Relaxed structures from a DFT study of an N vacancy near the interface of Si3N4 on the polar faces of GaN

They can include metastable forms and reference structures, such as a clean host or a free molecule. Learned potentials proposed many of the starting structures, and made any amorphous part.

A periodic cell (Ga75H21N145Si50, charge +1), relaxed in r2SCAN:
291
Lattice="11.4786 0 0 -0.4415 11.4701 0 -0.2932 -0.2245 23.9293" pbc="T T T"
H 7.262 10.278 0.014
N 10.16 1.238 0.436
N 0.057 6.614 0.54
N 9.164 4.407 0.658
N 1.685 0.441 0.818
N 6.986 1.969 0.775
N 3.822 2.72 0.821
N 0.768 3.603 0.776
N 6.132 4.986 0.753
N 3.057 5.788 0.828
N 2.168 8.865 0.833
N 10.543 9.635 0.776
N 4.299 11.098 0.762
N 8.306 7.36 0.929
N 5.268 8.088 0.891
N 7.422 10.405 1.002
Ga 8.727 2.505 1.247
Ga 0.409 1.696 1.333
Ga 10.139 7.841 1.345
Ga 9.237 10.974 1.318
Ga 6.53 0.276 1.435
Ga 3.369 0.909 1.446
Ga 5.684 3.175 1.394
Ga 10.938 4.87 1.404
Ga 4.749 6.269 1.407
Ga 1.797 7.038 1.376
Ga 0.843 10.194 1.384
Ga 2.584 4.102 1.452
Ga 7.841 5.563 1.459
Ga 3.919 9.348 1.489
Ga 7 8.619 1.566
N 0.359 1.754 3.314
N 8.795 2.51 3.26
N 10.965 4.834 3.323
N 10.112 7.849 3.304
N 9.224 10.942 3.293
N 6.535 0.201 3.389
N 3.475 0.954 3.395
N 5.653 3.265 3.355
N 2.569 4.013 3.393
N 7.876 5.553 3.376
N 4.813 6.321 3.375
N 1.698 7.094 3.352
N 3.913 9.371 3.407
N 0.818 10.131 3.356
N 7.006 8.616 3.465
Ga 1.682 0.46 3.982
Ga 10.096 1.244 3.981
Ga 7.011 2.001 3.954
Ga 3.9 2.741 4.019
Ga 0.804 3.517 3.992
Ga 9.211 4.271 3.98
Ga 6.102 5.034 4.016
Ga 3.027 5.812 3.989
Ga -0.049 6.603 4.012
Ga 8.356 7.338 4.017
Ga 2.125 8.87 4.022
Ga 10.536 9.651 3.974
Ga 7.458 10.434 4.005
Ga 5.23 8.087 4.056
Ga 4.346 11.164 4.052
N 10.098 1.228 5.948
N 7.01 1.992 5.926
N 0.813 3.515 5.948
N 9.219 4.279 5.931
N 10.535 9.649 5.934
N 1.69 0.462 5.956
N 3.904 2.749 5.972
N 6.119 5.037 5.959
N 3.026 5.809 5.95
N -0.061 6.585 5.959
N 8.35 7.347 5.957
N 5.231 8.098 5.991
N 2.134 8.88 5.971
N 7.459 10.418 5.957
N 4.346 11.164 5.996
Ga 6.564 0.213 6.595
Ga 3.449 0.971 6.617
Ga 0.384 1.736 6.62
Ga 8.767 2.496 6.582
Ga 5.676 3.248 6.589
Ga 2.58 4.027 6.6
Ga 10.984 4.793 6.591
Ga 7.889 5.557 6.566
Ga 4.789 6.304 6.603
Ga 1.716 7.089 6.597
Ga 10.109 7.88 6.603
Ga 7.01 8.627 6.577
Ga 3.899 9.374 6.613
Ga 0.813 10.156 6.622
Ga 9.222 10.914 6.606
N 8.764 2.5 8.539
N 5.672 3.242 8.544
N 10.999 4.795 8.546
N 7.888 5.571 8.507
N 1.723 7.091 8.542
N 7.007 8.625 8.523
N 6.554 0.197 8.559
N 3.451 0.973 8.576
N 0.397 1.73 8.597
N 2.583 4.023 8.562
N 4.794 6.292 8.552
N 10.12 7.905 8.556
N 3.9 9.357 8.555
N 0.824 10.152 8.6
N 9.224 10.908 8.57
Ga 9.213 4.304 9.129
Ga -0.046 6.603 9.149
Ga 8.348 7.359 9.132
Ga 5.245 8.084 9.146
Ga 10.093 1.228 9.189
Ga 6.997 1.982 9.185
Ga 3.903 2.756 9.217
Ga 0.838 3.517 9.242
Ga 6.135 5.021 9.159
Ga 3.02 5.803 9.204
Ga 2.142 8.86 9.228
Ga 7.45 10.397 9.182
Ga 4.323 11.144 9.168
Ga 1.714 0.447 9.285
Ga 10.553 9.677 9.289
N 10.073 1.239 11.131
N 9.209 4.343 11.059
N 6.151 4.99 11.114
N -0.046 6.634 11.076
N 8.369 7.383 11.055
N 5.263 8.048 11.089
N 4.281 11.095 11.107
N 6.995 1.962 11.159
N 3.903 2.764 11.181
N 0.833 3.527 11.245
N 3.015 5.802 11.156
N 2.156 8.829 11.194
N 7.437 10.391 11.152
N 1.731 0.432 11.282
N 10.565 9.736 11.336
Ga 6.483 0.151 11.704
Ga 8.781 2.561 11.682
Ga 10.971 4.868 11.661
Ga 7.881 5.628 11.715
Ga 4.807 6.253 11.713
Ga 7.017 8.588 11.716
Ga 5.678 3.227 11.782
Ga 1.686 7.048 11.832
Ga 10.117 7.892 11.771
Ga 3.946 9.284 11.751
Ga 3.508 0.97 11.851
Ga 0.354 1.712 11.855
Ga 2.604 4.054 11.927
Ga 9.133 10.996 11.856
Ga 0.94 10.105 12.015
H 0.202 1.519 13.393
N 6.08 -0.051 13.53
H 3.86 1.151 13.46
N 8.956 2.933 13.537
N 10.811 5.182 13.615
N 8.097 5.775 13.635
N 5.014 6.097 13.618
N 7.014 8.277 13.617
N 10.045 7.79 13.689
N 2.925 4.272 13.817
N 1.429 7.104 13.772
N 4.08 8.674 13.755
N 9.009 -0.031 13.92
N 5.557 3.142 13.876
H -0.011 4.492 14.008
N 1.583 9.803 13.972
H 6.525 3.381 14.12
Si 9.15 4.554 14.063
H 4.285 9.619 14.12
Si 8.432 7.407 14.173
Si 5.518 7.603 14.203
Si -0.172 6.796 14.325
Si 4.534 4.649 14.367
Si 5.541 1.299 14.529
H 0.435 2.614 14.464
Si 2.407 8.33 14.483
H 9.299 10.939 14.467
Si 6.937 11.157 14.599
Si 8.804 1.683 14.679
N 7.22 1.359 15.236
N 0.53 3.35 15.175
Si 2.152 3.872 15.276
Si 0.904 10.572 15.269
N 1.499 0.785 15.506
N 9.171 4.29 15.73
N 10.68 10.58 15.722
N 4.634 0.436 15.898
N 10.058 1.772 15.892
N 3.338 2.726 15.871
N 5.722 7.644 15.92
N 8.508 7.85 15.893
N 6.589 10.174 15.929
Si 10.562 3.388 16.141
N 4.655 4.841 16.109
N -0.335 6.724 16.137
N 2.812 8.018 16.174
Si -0.126 0.76 16.281
Si 3.002 1.154 16.286
H 9.032 5.092 16.328
Si 7.067 8.599 16.443
N 1.899 5.183 16.451
Si 9.844 7.569 16.944
Si 4.389 7.934 16.887
N 1.336 10.045 16.922
Si 5.269 10.868 16.913
H 6.349 2.062 17.006
Si 4.482 3.35 17.005
Si 3.412 5.41 17.223
Si 0.443 5.539 17.241
Si -0.315 10.177 17.344
N 4.262 9.568 17.543
N 10.927 4.095 17.635
Si 2.525 9.134 17.619
N 5.651 2.358 17.695
H 6.78 6.287 17.756
N 2.588 1.351 17.936
N -0.151 0.307 18.014
N 10.463 8.826 18.018
N 9.41 6.42 18.127
N 4.032 6.727 18.104
N 7.15 8.814 18.15
N 6.88 0.158 18.16
N 3.437 4.025 18.242
H 2.08 0.596 18.371
H 8.612 1.834 18.442
Si 7.85 6.041 18.725
Si 2.566 2.745 18.926
Si 9.652 3.765 18.899
Si 7.417 10.404 18.861
N 9.403 2.071 19.044
Si 5.918 1.311 19.122
N 8.002 4.373 19.051
N 0.746 6.072 19.116
N 2.022 8.766 19.32
Si 10.328 0.663 19.416
Si 10.45 6.364 19.497
N 9.03 10.611 19.496
Si 6.579 8.21 19.714
Si 10.172 9.243 19.699
N 1.076 2.962 19.839
Si 4.277 6.514 19.847
N 4.954 0.02 19.914
N 10.317 4.752 20.114
Si 1.879 7.17 20.147
N 3.587 2.39 20.23
N 5.293 5.014 20.192
N 7.52 6.884 20.226
N 4.966 8.072 20.222
N 6.221 2.555 20.337
N 6.67 9.85 20.3
Si 6.952 4.107 20.371
Si 0.482 4.46 20.393
N 9.972 7.711 20.396
N 2.113 0.298 20.478
Si 1.716 10.044 20.57
Si 4.737 3.459 20.744
N -0.015 9.845 20.695
Si 3.731 0.787 20.782
Si 4.814 9.834 20.765
Si 1.086 1.567 21.026
N 10.941 0.936 21.113
H -0.379 10.666 21.191
Si 8.696 7.382 21.507
H 0.429 8.245 21.608
N 3.155 9.89 21.624
N 0.881 7.327 21.683
Si 7.261 10.148 21.911
N 8.344 0.328 22.145
N 7.34 4.349 22.102
N 0.655 4.807 22.094
N 8.194 8.781 22.292
N 4.464 3.689 22.425
N 9.542 6.061 22.409
N 5.532 10.204 22.377
H 7.55 0.849 22.541
N 4.047 0.951 22.457
Si 9.785 1.27 22.508
N 1.642 2.307 22.485
N 10.099 3.034 22.51
H 5.484 6.154 22.582
Si -0.144 6.249 22.67
Si 8.943 4.407 22.809
Si 5.765 4.746 22.935
Si 4.044 10.848 22.944
Si 3.4 2.422 23.029
Si 0.361 3.357 22.985
H 1.929 8.623 23.741
H 10.187 9.403 23.684
H 7.952 7.274 23.849
H 5.016 7.917 23.801

A periodic cell (Ga75H21N145Si50, charge +2, net moment 1 μB), relaxed in r2SCAN:
291
Lattice="11.4786 0 0 -0.4415 11.4701 0 -0.2932 -0.2245 23.9293" pbc="T T T"
H 7.267 10.283 0.007
N 10.173 1.237 0.43
N 0.066 6.622 0.536
N 9.17 4.412 0.655
N 6.139 4.994 0.745
N 6.99 1.973 0.765
N 3.831 2.728 0.817
N 0.768 3.62 0.774
N 3.067 5.793 0.816
N 2.183 8.869 0.81
N 10.548 9.641 0.754
N 4.305 11.101 0.758
N 8.311 7.366 0.919
N 5.275 8.093 0.881
N 1.685 0.473 1
N 7.431 10.408 0.995
Ga 8.723 2.52 1.245
Ga 10.138 7.838 1.337
Ga 9.238 10.979 1.316
Ga 6.552 0.281 1.435
Ga 0.335 1.787 1.365
Ga 5.704 3.192 1.392
Ga 10.935 4.893 1.403
Ga 4.76 6.274 1.402
Ga 1.805 7.034 1.372
Ga 0.833 10.116 1.389
Ga 3.475 0.944 1.475
Ga 2.593 4.114 1.453
Ga 7.847 5.571 1.454
Ga 3.936 9.348 1.487
Ga 7.007 8.622 1.562
N 0.37 1.758 3.313
N 8.805 2.515 3.253
N 5.662 3.27 3.349
N 10.973 4.841 3.319
N 1.706 7.105 3.342
N 10.122 7.859 3.293
N 0.83 10.15 3.332
N 9.233 10.948 3.285
N 6.543 0.207 3.384
N 3.481 0.959 3.397
N 2.577 4.019 3.388
N 7.884 5.56 3.37
N 4.821 6.326 3.367
N 3.921 9.376 3.4
N 7.014 8.622 3.458
Ga 1.692 0.47 4.007
Ga 10.092 1.246 3.989
Ga 7.018 2.007 3.959
Ga 3.913 2.76 4.029
Ga 0.815 3.536 4.001
Ga 9.217 4.279 3.982
Ga 6.111 5.042 4.017
Ga 3.038 5.821 3.992
Ga -0.041 6.611 4.013
Ga 8.363 7.343 4.017
Ga 2.142 8.872 4.023
Ga 10.535 9.656 3.974
Ga 7.464 10.435 4.008
Ga 5.242 8.089 4.058
Ga 4.364 11.161 4.06
N 10.108 1.232 5.944
N 7.019 1.996 5.922
N 0.821 3.518 5.945
N 9.227 4.283 5.928
N 3.034 5.814 5.946
N 10.547 9.655 5.925
N 1.699 0.466 5.956
N 3.913 2.753 5.969
N 6.127 5.042 5.955
N -0.052 6.59 5.954
N 8.359 7.352 5.952
N 5.239 8.103 5.986
N 2.14 8.887 5.962
N 7.468 10.422 5.953
N 4.354 11.169 5.994
Ga 6.575 0.217 6.601
Ga 3.461 0.977 6.627
Ga 0.39 1.743 6.63
Ga 8.775 2.502 6.587
Ga 5.687 3.254 6.594
Ga 2.589 4.033 6.607
Ga 10.991 4.798 6.595
Ga 7.897 5.562 6.568
Ga 4.798 6.308 6.607
Ga 1.723 7.093 6.599
Ga 10.118 7.883 6.605
Ga 7.019 8.63 6.58
Ga 3.908 9.377 6.616
Ga 0.822 10.158 6.632
Ga 9.231 10.917 6.609
N 8.774 2.502 8.537
N 5.68 3.244 8.543
N 11.008 4.797 8.543
N 7.897 5.573 8.504
N 1.732 7.094 8.539
N 7.015 8.628 8.521
N 6.562 0.199 8.557
N 3.459 0.975 8.576
N 0.405 1.733 8.596
N 2.591 4.025 8.561
N 4.803 6.294 8.55
N 10.129 7.908 8.552
N 3.908 9.359 8.553
N 0.833 10.154 8.599
N 9.233 10.91 8.567
Ga 9.222 4.307 9.132
Ga 8.357 7.361 9.135
Ga 5.254 8.086 9.149
Ga 10.101 1.229 9.193
Ga 7.005 1.984 9.189
Ga 3.913 2.759 9.222
Ga 0.847 3.52 9.247
Ga 6.145 5.024 9.162
Ga 3.029 5.806 9.207
Ga -0.038 6.606 9.151
Ga 2.151 8.862 9.233
Ga 7.459 10.399 9.185
Ga 4.332 11.145 9.173
Ga 1.724 0.449 9.291
Ga 10.561 9.679 9.295
N 10.082 1.238 11.131
N 9.217 4.343 11.058
N 6.16 4.99 11.113
N -0.038 6.634 11.075
N 8.379 7.383 11.055
N 5.271 8.048 11.089
N 4.289 11.095 11.108
N 7.004 1.962 11.159
N 3.912 2.764 11.182
N 0.841 3.527 11.244
N 3.023 5.801 11.156
N 2.166 8.829 11.194
N 7.446 10.392 11.151
N 1.74 0.432 11.282
N 10.573 9.736 11.336
Ga 6.492 0.151 11.705
Ga 8.789 2.56 11.684
Ga 10.979 4.868 11.663
Ga 7.89 5.628 11.716
Ga 4.816 6.252 11.715
Ga 7.026 8.588 11.718
Ga 5.687 3.227 11.785
Ga 1.695 7.047 11.833
Ga 10.126 7.891 11.774
Ga 3.955 9.284 11.755
Ga 3.517 0.97 11.855
Ga 0.363 1.712 11.857
Ga 2.613 4.053 11.93
Ga 9.141 10.996 11.86
Ga 0.949 10.104 12.017
H 0.212 1.517 13.394
N 6.088 -0.054 13.53
H 3.863 1.148 13.461
N 8.964 2.93 13.538
N 10.82 5.178 13.616
N 8.106 5.772 13.635
N 5.023 6.094 13.618
N 7.024 8.275 13.618
N 10.055 7.787 13.69
N 2.935 4.268 13.819
N 1.439 7.101 13.771
N 4.09 8.672 13.755
N 9.018 -0.035 13.918
N 5.567 3.138 13.877
H -0.002 4.489 14.008
N 1.592 9.8 13.971
H 6.535 3.378 14.122
Si 9.158 4.551 14.065
H 4.294 9.616 14.122
Si 8.442 7.403 14.173
Si 5.527 7.599 14.203
Si -0.162 6.792 14.323
Si 4.544 4.646 14.368
Si 5.552 1.296 14.53
H 0.443 2.612 14.464
Si 2.417 8.326 14.482
H 9.308 10.935 14.466
Si 6.946 11.151 14.598
Si 8.812 1.68 14.679
N 7.229 1.354 15.239
N 0.539 3.345 15.177
Si 2.162 3.866 15.277
Si 0.914 10.568 15.267
N 1.509 0.781 15.509
N 9.18 4.287 15.732
N 10.689 10.575 15.72
N 4.643 0.431 15.899
N 10.065 1.767 15.894
N 3.348 2.721 15.875
N 5.731 7.638 15.921
N 8.518 7.845 15.893
N 6.598 10.169 15.929
Si 10.57 3.383 16.14
N 4.665 4.837 16.113
N -0.325 6.717 16.138
N 2.821 8.013 16.175
Si -0.117 0.755 16.276
Si 3.012 1.149 16.287
H 9.041 5.09 16.329
Si 7.076 8.593 16.441
N 1.909 5.175 16.457
Si 9.853 7.563 16.942
Si 4.398 7.929 16.887
N 1.344 10.04 16.922
Si 5.276 10.861 16.909
H 6.358 2.052 17.004
Si 4.494 3.344 17.005
Si 3.423 5.402 17.226
Si 0.45 5.53 17.236
Si -0.307 10.171 17.34
N 4.271 9.563 17.546
N 10.935 4.087 17.638
Si 2.534 9.128 17.615
N 5.663 2.352 17.696
H 6.784 6.285 17.759
N 2.6 1.343 17.942
N -0.143 0.302 18.013
N 10.472 8.82 18.017
N 9.418 6.415 18.127
N 4.041 6.722 18.106
N 7.158 8.807 18.149
N 6.887 0.15 18.161
N 3.451 4.017 18.25
H 2.077 0.59 18.363
H 8.619 1.829 18.431
Si 7.858 6.038 18.722
Si 2.575 2.738 18.926
Si 9.656 3.759 18.897
Si 7.425 10.396 18.857
N 9.403 2.065 19.044
N 8.007 4.369 19.05
Si 5.93 1.306 19.118
N 0.756 6.056 19.129
N 2.03 8.757 19.321
Si 10.329 0.655 19.404
Si 10.455 6.356 19.496
N 9.037 10.603 19.497
Si 6.586 8.204 19.71
Si 10.18 9.235 19.694
Si 4.284 6.512 19.846
N 4.963 0.017 19.921
N 1.085 2.955 19.85
N 10.321 4.744 20.117
Si 1.891 7.162 20.148
N 5.3 5.013 20.199
N 7.529 6.882 20.228
N 4.974 8.068 20.225
N 3.578 2.388 20.25
N 6.221 2.552 20.337
N 6.677 9.845 20.299
Si 6.954 4.104 20.365
Si 0.489 4.461 20.382
N 9.986 7.704 20.397
N 2.117 0.288 20.482
Si 1.723 10.033 20.564
Si 4.74 3.458 20.738
N -0.008 9.837 20.698
Si 3.734 0.78 20.78
Si 4.825 9.828 20.76
Si 1.086 1.557 21.017
N 10.942 0.93 21.109
H -0.374 10.664 21.181
Si 8.706 7.38 21.502
H 0.433 8.236 21.605
N 3.163 9.885 21.628
N 0.894 7.323 21.689
Si 7.274 10.142 21.905
N 8.348 0.326 22.148
N 7.344 4.349 22.099
N 0.668 4.796 22.092
N 8.213 8.781 22.295
N 4.468 3.689 22.423
N 9.552 6.059 22.41
N 5.545 10.198 22.38
H 7.551 0.847 22.537
N 4.038 0.941 22.465
Si 9.785 1.272 22.486
N 1.622 2.257 22.52
N 10.098 3.031 22.51
H 5.485 6.161 22.578
Si -0.134 6.244 22.663
Si 8.944 4.411 22.802
Si 5.771 4.753 22.924
Si 4.06 10.84 22.933
Si 3.413 2.424 23.02
Si 0.352 3.354 22.978
H 1.946 8.608 23.718
H 10.17 9.394 23.662
H 7.955 7.284 23.838
H 5.025 7.921 23.791

A periodic cell (Ga75H21N145Si50, charge +2, net moment 1 μB), relaxed in r2SCAN:
291
Lattice="11.4786 0 0 -0.4415 11.4701 0 -0.2932 -0.2245 23.9293" pbc="T T T"
H 7.311 10.23 0.027
N 10.178 1.209 0.458
N 0.064 6.605 0.604
N 9.189 4.383 0.698
N 1.7 0.407 0.842
N 7.009 1.944 0.778
N 3.852 2.689 0.84
N 0.778 3.543 0.849
N 6.156 4.962 0.753
N 3.07 5.755 0.849
N 2.182 8.834 0.849
N 10.56 9.612 0.808
N 4.318 11.066 0.765
N 5.282 8.058 0.897
N 8.314 7.329 0.975
N 7.437 10.377 1.016
Ga 8.747 2.47 1.275
Ga 9.248 10.952 1.344
Ga 6.546 0.25 1.439
Ga 0.422 1.652 1.38
Ga 5.707 3.147 1.407
Ga 4.764 6.24 1.416
Ga 1.82 7.011 1.412
Ga 10.149 7.822 1.393
Ga 0.865 10.163 1.417
Ga 3.388 0.878 1.461
Ga 2.604 4.067 1.477
Ga 10.963 4.839 1.451
Ga 7.853 5.531 1.495
Ga 3.935 9.32 1.499
Ga 7.004 8.598 1.592
N 0.369 1.722 3.346
N 8.806 2.485 3.277
N 10.117 7.829 3.335
N 9.232 10.92 3.311
N 6.544 0.179 3.392
N 3.485 0.928 3.406
N 5.666 3.242 3.364
N 2.583 3.986 3.413
N 10.977 4.811 3.358
N 7.884 5.527 3.403
N 4.825 6.297 3.383
N 1.71 7.07 3.375
N 3.922 9.347 3.415
N 0.828 10.106 3.378
N 7.011 8.596 3.485
Ga 1.696 0.434 4.003
Ga 10.103 1.22 4.003
Ga 7.019 1.977 3.966
Ga 3.913 2.715 4.031
Ga 0.818 3.489 4.011
Ga 9.22 4.245 4.001
Ga 6.107 5.009 4.03
Ga 3.04 5.785 4.003
Ga -0.038 6.582 4.035
Ga 8.359 7.316 4.036
Ga 2.138 8.847 4.037
Ga 10.543 9.633 3.995
Ga 7.464 10.414 4.018
Ga 5.235 8.063 4.068
Ga 4.357 11.14 4.059
N 7.012 1.974 5.934
N 9.222 4.26 5.946
N 10.536 9.634 5.947
N 1.696 0.443 5.969
N 10.1 1.21 5.961
N 3.909 2.728 5.981
N 0.818 3.495 5.962
N 6.118 5.018 5.969
N 3.03 5.788 5.961
N -0.057 6.568 5.976
N 8.349 7.33 5.971
N 5.23 8.079 5.999
N 2.138 8.861 5.981
N 7.459 10.403 5.965
N 4.349 11.146 6.002
Ga 6.564 0.197 6.601
Ga 3.453 0.952 6.624
Ga 0.387 1.716 6.627
Ga 8.768 2.477 6.588
Ga 5.678 3.23 6.595
Ga 2.585 4.007 6.606
Ga 10.988 4.773 6.596
Ga 7.888 5.538 6.568
Ga 4.79 6.285 6.609
Ga 1.722 7.071 6.602
Ga 10.11 7.864 6.606
Ga 7.007 8.613 6.579
Ga 3.901 9.358 6.617
Ga 0.817 10.138 6.627
Ga 9.221 10.899 6.612
N 8.762 2.486 8.54
N 10.997 4.778 8.548
N 7.879 5.556 8.505
N 1.726 7.076 8.546
N 6.995 8.619 8.524
N 6.546 0.188 8.564
N 3.446 0.959 8.582
N 0.393 1.715 8.601
N 5.666 3.231 8.55
N 2.581 4.007 8.57
N 4.789 6.279 8.559
N 10.113 7.893 8.555
N 3.893 9.347 8.557
N 0.822 10.138 8.598
N 9.216 10.899 8.571
Ga 9.207 4.291 9.119
Ga -0.049 6.59 9.131
Ga 8.335 7.347 9.112
Ga 5.234 8.075 9.14
Ga 10.09 1.217 9.189
Ga 6.995 1.974 9.178
Ga 3.9 2.738 9.214
Ga 0.834 3.499 9.234
Ga 6.13 5.011 9.157
Ga 3.018 5.787 9.201
Ga 2.137 8.85 9.223
Ga 7.444 10.39 9.178
Ga 4.316 11.132 9.169
Ga 1.708 0.431 9.285
Ga 10.549 9.671 9.274
N 9.198 4.337 11.045
N 8.342 7.377 11.029
N 10.066 1.236 11.13
N 6.989 1.967 11.15
N 6.139 4.987 11.119
N -0.052 6.627 11.052
N 5.238 8.04 11.083
N 4.266 11.087 11.108
N 3.897 2.749 11.188
N 0.828 3.515 11.243
N 3.01 5.787 11.168
N 2.144 8.822 11.19
N 7.422 10.395 11.15
N 1.714 0.418 11.277
N 10.553 9.737 11.31
Ga 10.96 4.861 11.63
Ga 6.467 0.163 11.68
Ga 8.776 2.557 11.675
Ga 7.876 5.623 11.697
Ga 4.803 6.251 11.71
Ga 10.094 7.892 11.702
Ga 6.993 8.588 11.684
Ga 3.929 9.28 11.746
Ga 5.671 3.223 11.76
Ga 1.675 7.043 11.808
Ga 9.125 10.992 11.843
Ga 3.485 0.948 11.868
Ga 0.345 1.699 11.856
Ga 2.599 4.031 11.884
Ga 0.919 10.092 12.001
H 0.21 1.535 13.4
N 6.074 0.045 13.51
H 3.738 1.141 13.452
N 8.955 2.94 13.525
N 10.79 5.191 13.565
N 8.076 5.774 13.622
N 4.989 6.106 13.63
N 10.009 7.808 13.598
N 6.977 8.276 13.576
N 1.426 7.066 13.752
N 4.06 8.671 13.765
N 9.012 -0.007 13.914
N 5.556 3.161 13.904
N 2.949 4.279 13.854
H -0.029 4.518 13.978
Si 9.15 4.561 14.042
N 1.556 9.756 13.985
H 6.536 3.403 14.104
Si 8.408 7.423 14.111
H 4.249 9.615 14.137
Si -0.226 6.819 14.245
Si 5.503 7.623 14.206
H 0.468 2.66 14.446
Si 4.586 4.664 14.412
Si 2.395 8.296 14.497
H 9.29 10.946 14.464
Si 5.596 1.357 14.555
Si 6.933 11.216 14.56
Si 8.835 1.709 14.685
N 7.248 1.401 15.248
N 0.531 3.399 15.156
Si 2.104 3.97 15.345
Si 0.898 10.549 15.278
N 1.518 0.767 15.503
N 9.201 4.308 15.708
N 10.673 10.605 15.705
N 8.482 7.931 15.794
N 6.508 10.221 15.839
N 4.633 0.513 15.889
N 10.088 1.802 15.9
N 3.282 2.797 15.875
N 5.735 7.666 15.924
N -0.421 6.783 15.992
N 4.648 4.859 16.136
Si 10.584 3.425 16.154
N 2.817 7.97 16.197
Si -0.11 0.771 16.278
Si 2.998 1.185 16.264
H 9.114 5.141 16.27
Si 7.067 8.691 16.356
N 1.887 5.284 16.47
Si 9.779 7.607 16.857
Si 4.4 7.934 16.895
N 1.297 9.979 16.927
Si 5.246 10.894 16.887
Si 4.474 3.381 17.034
H 7.049 5.41 16.974
H 6.363 2.127 17.078
Si 0.384 5.736 17.169
Si 3.393 5.44 17.271
Si -0.353 10.175 17.329
N 4.241 9.58 17.515
N 11.002 4.172 17.609
Si 2.498 9.091 17.646
N 5.628 2.397 17.738
N 2.572 1.387 17.916
N -0.112 0.311 18.009
N 9.275 6.418 17.978
N 10.288 8.891 17.956
N 7.228 9.02 18.026
N 6.85 0.208 18.125
N 4.11 6.701 18.149
N 3.416 4.03 18.245
Si 7.753 5.712 18.221
H 1.986 0.647 18.284
H 8.713 1.986 18.628
N 0.395 6.694 18.616
Si 7.448 10.532 18.832
Si 2.59 2.744 18.969
Si 9.916 3.813 18.982
Si 5.887 1.275 19.14
N 9.589 2.138 19.123
N 8.214 4.335 19.141
N 6.813 6.691 19.234
Si 10.318 6.431 19.343
Si 10.421 0.688 19.444
N 2.054 8.688 19.355
Si 6.584 8.33 19.457
N 9.036 10.712 19.509
Si 5.134 6.419 19.579
Si 10.05 9.273 19.632
N 4.956 -0.071 19.91
N 1.165 2.987 19.951
Si 1.469 7.038 19.968
N 10.622 4.906 20.1
N 3.717 2.293 20.163
N 5.451 4.8 20.16
N 5.044 8.078 20.217
N 9.595 7.724 20.27
N 6.756 9.859 20.262
N 6.362 2.417 20.384
Si 7.099 3.979 20.381
N 2.106 0.244 20.49
Si 0.816 4.611 20.57
N -0.071 9.773 20.627
Si 1.706 9.966 20.576
Si 3.736 0.696 20.779
Si 4.863 3.312 20.779
Si 4.796 9.754 20.774
Si 1.123 1.548 21.075
H -0.415 10.601 21.137
N 10.994 0.894 21.17
N 0.62 7.308 21.587
H 0.199 8.242 21.576
N 3.149 9.85 21.651
Si 8.934 7.493 21.795
Si 7.235 10.171 21.894
N 7.404 4.31 22.115
N 8.363 0.308 22.176
N 0.699 4.788 22.308
N 4.531 3.614 22.429
N 8.145 8.783 22.392
N 5.539 10.17 22.359
N 4.061 0.91 22.453
Si 9.815 1.239 22.533
N 1.681 2.277 22.537
N 10.125 3.008 22.537
H 5.519 6.092 22.536
N 9.572 6.053 22.484
H 7.584 0.832 22.601
Si -0.123 6.21 22.753
Si 8.973 4.351 22.865
Si 5.809 4.698 22.939
Si 4.047 10.809 22.948
Si 3.432 2.378 23.052
Si 0.383 3.309 23.066
H 10.245 9.408 23.718
H 5.031 7.891 23.807
H 1.946 8.608 23.758
H 7.91 7.214 23.901
